First-principles data

ordered Hf₀.₅Zr₀.₅O₂ (space group #7), gallium atom occupying a hafnium lattice site (Ga(Hf)), net spin 1 μB at charge 0 and 0 μB at charge -1 by DD-r2SCAN (remark: the same atoms are lower as another defect; the host also self-traps holes; such values missed their lab check) -> E_opt (vertical), hole photoionization to the valence band from charge 0 2.76 eV
CuAu-ordered Ga₀.₅Al₀.₅As (space group #115), interstitial chromium (Crᵢ), an ordered alloy by DD-RSH-CAM (remark: this charge state isn't settled) -> Cr–As nearest-neighbour bond length for charge +1 2.55 angstrom
dissociation of adsorbed Ta(CH₃)(NH₂)Cl₂ to adsorbed Ta(NH₂)Cl₂ and CH₃ on N-terminated ε-TaN(101̄1) by harmonic transition-state theory on rev-vdW-DF2 (remark: this method missed its lab check on barriers; the barrier may be too low, as DFT didn't follow the whole path) -> log10 k_fwd (s⁻¹) at 200 °C 6.9, log10 k_fwd (s⁻¹) at 300 °C 8.0, log10 k_fwd (s⁻¹) at 400 °C 8.8, log10(k_rev/s⁻¹) at 300 °C, per site at unit coverages 3.7
step in which adsorbed CHCCHCHCC and adsorbed O react to give adsorbed CCCHCHCC and adsorbed OH on Mo(111) by rev-vdW-DF2 (remark: this method missed its lab check) -> activation energy relative to the separately adsorbed reactants 1.27 eV
HfO₂ (polar orthorhombic Pca2₁) doped with Mn on 3.12% of the cation sublattice and charge-balanced by vacancies on 1.56% of O sites, stress-free, one quasi-random Hf31MnO63 cell, lowest unconstrained path found for polarization reversal in 32 formula units by DFT (PBEsol) (remark: not checked against measurements) -> polarization reversal barrier 54.0 meV per formula unit
CH₃CH₂OH* → CH₃CH₂O* + H* on Rh(111) already carrying 6.0 × 10¹⁴ Cl adatoms/cm², 1.01 nm² cell by harmonic transition-state theory on RPBE//rev-vdW-DF2 (remark: any barrier to entering the layer is left out) -> base-10 logarithm of the reaction probability per incident gas molecule at 300 °C, if not blocked by the layer -13.1
nickel (space group #225), Ag impurity on the (111) surface, unreconstructed, with the B step (close-packed, with a triangular microfacet), on the vicinal (332) surface with terraces 11.3 Å wide, one Ag per 7.3 Å of step, with Ag in place of a top-layer Ni atom in the terrace's middle by r2SCAN+rVV10 on rescaled PBEsol geometries -> Ag magnetic moment 0.0 μB
dissociation of adsorbed CHCHCHCHCCHC into adsorbed CCHCHCHCCHC and H on Ru(101̄1) by rev-vdW-DF2 (remark: not checked against measurements) -> energy of reaction with all species adsorbed separately -0.68 eV
4H-SiC (P63mc) with Al on 1.56% of the C sites (7.6×10²⁰ cm⁻³), periodic array of neutral dopants, site beside 4 Si (hexagonal), at the undoped r2SCAN lattice, site symmetry 3m, no spin-orbit coupling by HSE06 on r2SCAN geometries (remark: not checked against measurements; another form is close in energy, and other methods may prefer it) -> doping-induced valence band edge shift (aligned at the host cores) -0.122 eV, retained spectral weight at the valence band maximum (VBM) 81 %, Al-projected weight of the valence-band edge 0.6 %, minority-spin VBM minus majority-spin VBM 0.019 eV, CBM shift upon doping, with host-core alignment -0.008 eV, spectral weight P_Km(k) of the conduction band edge state 97 %
ordinary near-interfacial Si–Si bond in a SiO₂-on-Si₀.₅Ge₀.₅(001) stack (Si₀.₅Ge₀.₅ strained to a_∥ = a_Si), 1.4 Å into the Si0.5Ge0.5 from interface 1, at a site bonded to 1 Ge + 1 O + 2 Si, Fermi level at the VBM of Si0.5Ge0.5 by HSE06 hybrid DFT (remark: one site in one model; not checked against measurements) -> formation energy relative to the as-built neutral site at charge +2 2.16 eV, formation energy relative to the as-built neutral site at charge 0 -0.01 eV, formation energy relative to the as-built neutral site at charge -1 0.86 eV
rhodium aluminide (space group #221), freestanding 0.63-nm-thick (110)-oriented thin film, 3 atomic layers, 300 K, current along [001] by PBEsol + non-self-consistent spin-orbit coupling on rescaled r2SCAN geometries (remark: not checked against measurements) -> ballistic conductance per unit width 6.72 G₀/nm, Sharvin conductance per unit area 0.826 ×10¹⁵ S/m², ballistic conductance per area normalized to the bulk value 1.73, bulk-normalized conductivity (CRTA, same τ as bulk) 1.30
β-phase Si₃N₄ (0001) surface functionalized with NH₂ at 6.0 groups/nm² and NH at 6.0 groups/nm², etch step (*N)2(*NH)SiH + HCl(g) → (*N)2(*NH)SiCl + H2(g) (HCl replacing H), 1.50 nm² cell by r2SCAN+rVV10 -> highest occupied level of the slab relative to the vacuum level before reaction -4.33 eV, slab conduction band minimum (CBM) including surface states, relative to vacuum, before reaction -0.54 eV, transition-state shift in the cell's outward dipole moment, referenced to the surface before the step -0.58 e Å
free-standing TiO₂(001) (α-PbO₂-type parent phase, Pbcn, No. 60, thickness of 3 cation layers), indexed on a 4.5 × 5.5 × 4.9 Å cell, bare by HSE06 on r2SCAN+rVV10 geometries (remark: not checked against measurements; the k-mesh can miss a band edge) -> bulk-referenced electron affinity (average of the two surfaces) 4.00 eV
a-InGaZnO (In:Ga:Zn = 3:1:1) with one O atom replaced by F by HSE06 hybrid DFT (remark: a learned potential made the glass; not checked against measurements; the sites that gave a value needn't be typical) -> std. dev. of ΔE_r among sites (O vacancy filling, reactant ½F₂, charge state 0 to +1, Fermi level at the CB minimum) 0.55 eV, std. dev. of ΔE_r among sites (O vacancy filling, reactant ½F₂, charge state +2 to +1, Fermi level at the CB minimum) 0.53 eV
beta-molybdenum disilicide, interstitial titanium (Tiᵢ), in the growth that favours it most, with chemical potentials relative to the elements of -1.24 eV for Ti by r2SCAN with HSE06 band edges (remark: an unsure finite-size correction; a lower state may be missing; not checked against measurements) -> formation energy at the VBM for charge state +2 7.88 eV, formation energy at the VBM for charge state +1 8.16 eV, formation energy at the VBM for charge state 0 8.30 eV, defect formation energy at mid-gap 8.30 eV
bare MgO(100), C atom (bonded to 3 H and N; one of 8 alike) of intact adsorbed Hf(NMe2)4, coverage 0.71 per nm² by PBEsol ΔSCF on r2SCAN+rVV10 geometries (remark: not checked against measurements) -> shift of the carbon 1s binding energy from that of carbon bonded to 3 H and one N in tetrakis(dimethylamino)hafnium vapour -0.85 eV
a-GaZnO (Ga:Zn = 2:1), O atom (bonded to 2 Ga and 1 Zn; 3.13 Å from the defect) at an O vacancy holding one H (charge +1; as H on metal; the missing O was bonded to 2 Ga and 1 Zn; nearest metals Ga at 1.8 Å, Zn at 2.0 Å, Ga at 2.5 Å, Zn at 3.1 Å and Ga at 3.3 Å) by HSE06 on r2SCAN geometries (remark: such values missed their lab check; a learned potential made the glass) -> C_Q(¹⁷O) 5.38 MHz
T-phase (P42/nmc) ZrO₂ (101) film with 5 layers of metal ions and vacuum on both sides, indexed on a 3.6 × 3.6 × 5.2 Å cell, with 1 × (O replaced by 2 Cl) on each face per 45 Å² cell by r2SCAN+rVV10 (remark: not checked against measurements) -> surface relaxation of the metal-layer spacing d_1,2 compared with the bulk crystal (first layer outermost, mean of both surfaces) 0.1 %, surface relaxation of the metal-layer spacing d_2,3 compared with the bulk crystal (first layer outermost, mean of both surfaces) 0.1 %
AFE Pbca HfO₂ containing substitutional N (6.25% of anion sites) and compensating O vacancies (3.12% of O sites), stress-free, Hf32O58N4 cell by DFT-LDA (remark: not checked against measurements) -> shortest pseudocubic lattice parameter 4.966 angstrom, b_pc (a_pc ≤ b_pc ≤ c_pc) 5.027 angstrom, long-axis lattice parameter of the pseudocubic cell 5.152 angstrom
otherwise H-saturated Si(001)(2×1), reaction SiHCl3(g) → SiHCl2* + Cl* (dissociative adsorption) at the two atoms of one dimer (bare Si and bare Si), 2.36 nm² cell by r2SCAN+rVV10 -> formed Si-Si bond length in the final state (FS) 2.34 angstrom, d(Cl-Si) of the new bond, product 2.08 angstrom
a-InZnO (In:Zn = 2:1), O atom (bonded to 4 In; 3.08 Å from the defect) at an O vacancy holding one H (charge +1; as H on metal; the missing O was bonded to 4 In; nearest metals In at 2.1 Å, In at 2.2 Å, In at 2.6 Å, In at 3.0 Å and In at 3.5 Å) by LAK on r2SCAN geometries (remark: such values missed their lab check; a learned potential made the glass) -> C_Q(¹⁷O) 1.52 MHz
S-substitutional H in freestanding ML 1T-HfS₂ by rev-vdW-DF2 (remark: depends on the cell's size; a lower bound, as the guest's own compounds aren't counted; not checked against measurements) -> energy of formation when neutral, hafnium-rich, taking hydrogen from H₂ gas 0.06 eV, energy of formation when neutral, sulfur-rich, taking hydrogen from H₂ gas 2.42 eV
PtAl (space group #198), 0.2 at.% excess Al by PBEsol + transition-state theory with r2SCAN vibrations (remark: the same calculation in r2SCAN missed its lab check on diffusion in compounds; a lower path may exist) -> E_a of the formula-unit net-transport diffusivity (not tracer) at 300 °C 2.78 eV, base-10 logarithm of the diffusion coefficient for net transport of the compound as whole formula units, non-tracer, in cm²/s, at 100 °C -42.3, base-10 logarithm of the diffusion coefficient for net transport of the compound as whole formula units, non-tracer, in cm²/s, at 300 °C -29.2, base-10 logarithm of the diffusion coefficient for net transport of the compound as whole formula units, non-tracer, in cm²/s, at 400 °C -25.6
defect complex of N_O and H near the interface of amorphous HfO₂ on amorphous InGaZn₄O₇, 0.5 Å into the amorphous InGaZn4O7 from interface 1 by HSE06 hybrid DFT (remark: one site in one model; the passivant doesn't stay bonded at the defect; its depth differs with its charge) -> net spin polarization N↑ − N↓ in charge state +3 1 μB, largest atomic Hirshfeld spin population, on N, charge state +3 0.66 μB
nitrided SiO2 on the polar faces of 4H-SiC, C atom (bonded to 4 Si at 1.87 to 1.91 Å; 4.9 Å from the defect's centre; 3.8 Å into the 4H-SiC from the interface at the Si face (0001) of 4H-SiC) at interstitial H (charge -1; 7.1 Å into the 4H-SiC from the interface at the C face (000-1) of 4H-SiC) in a stack by PBEsol ΔSCF on HSE06 geometries (remark: atoms' shifts narrowly missed their lab check; one small model of the interface) -> C 1s core-level shift relative to the mean binding energy inside defect-free 4H-SiC -0.28 eV, carbon 1s chemical shift excluding final-state screening, referred to the average photoemission line inside the defect-free SiC (4H polytype) -0.29 eV, final-state (FS) part of the carbon 1s photoemission line shift from the interior average of the 4H-SiC in the absence of the defect 0.01 eV
gas-phase reaction Hf(CH3O)3Cp + cyclo[CH2SiH2CH2SiH2] → Hf(CH2SiH2CH2SiH2OCH3)(CH3O)2Cp, second reactant: a molecular model of a carbosilane ring of two Si; surface modeled: a low-k organosilicate by ωB97M-V//ωB97X-D3(BJ) -> Eckart tunneling correction factor for the highest transition state at 100 °C 1, Eckart tunneling correction factor for the highest transition state at 200 °C 1, Eckart tunneling correction factor for the highest transition state at 300 °C 1, Eckart tunneling correction factor for the highest transition state at 400 °C 1
Si DB with Si_2O backbonding near the HfO₂/Si(001) interface, 0.6 Å into the Si from interface 2, the lower (001) face of Si against HfO2, total charge 0, reaction: Si• + NH3 → Si-NH2 + H by RPBE + transition-state theory with a kT/h prefactor (remark: one path at one site in one model; the bonds that change differ from those named; the released atom ends up bonded, not free; not checked against measurements) -> log10(k_rev/s⁻¹) with zero-point energy correction at 125 °C 9.3, log10(k_rev/s⁻¹) with zero-point energy correction at 400 °C 11.0
the gas-phase dissociative ionization e⁻ + WCl2Br2 → WCl2Br + Br⁺ + 2 e⁻ by PBE0-D3(BJ)//ωB97X-D3(BJ) (remark: not checked against measurements) -> thermochemical threshold E_th(0 K) 15.02 eV
N3≡Ga• dangling bond near the SiO₂/Al₀.₂₅Ga₀.₇₅N polar-face interfaces, 0.6 Å into the Al0.25Ga0.75N from interface 1, the metal face, (0001), of Al0.25Ga0.75N against SiO2 by HSE06 hybrid DFT (remark: one site in one model) -> net spin polarization N↑ − N↓ in charge state -1 0.00 μB, shortest bond distance from the Ga atom, to a neighbouring N, charge state -1 2.174 angstrom, intrinsic atomic orbital charge, Ga atom, q = -1 0.30 e
reaction Al(MeCp)Cl* → Al(MeCp)* + Cl* on Al/Sc-terminated Al3Sc(111) by harmonic transition-state theory on optB88-vdW//rev-vdW-DF2 (remark: the same calculation in rev-vdW-DF2 missed its lab check on barriers) -> log10 k_fwd (s⁻¹) at 200 °C 11.5, log10 k_fwd (s⁻¹) at 300 °C 11.7, log10 k_fwd (s⁻¹) at 400 °C 11.9, log10(k_rev/s⁻¹) at 300 °C, per site at unit coverages 10.8
gallium phosphide (space group #216), vacancy Frank partial, Burgers vector 1/3⟨111⟩, line along ⟨110⟩, fault plane (111), lowest core structure found, dipole array with cores 17 Å apart by r2SCAN meta-GGA (remark: not checked against measurements) -> minimum bond angle at the Ga core 90 degrees, maximum bond angle at the Ga core 145 degrees, minimum relative change in atomic Voronoi volume at the Ga core, relative to bulk -7.0 %, max. ΔV/V_bulk of the atomic Voronoi cells at the Ga core 20.0 %
amorphous InGaZnO_x (In/Ga/Zn molar ratio 2/1/1), O atom (bonded to 2 In and 2 Zn; 3.43 Å from the defect) at interstitial H (charge -1; as a hydroxyl; nearest metals Ga at 2.3 Å, Zn at 2.5 Å, In at 2.7 Å, In at 2.8 Å and Zn at 2.8 Å) by LAK on r2SCAN geometries (remark: such values missed their lab check; a learned potential made the glass; it may ionize in a larger cell; metals trap two of the electrons, and in HSE06 such forms are almost never as stable as charge +1; includes a lasting rearrangement of the glass) -> C_Q(¹⁷O) -3.08 MHz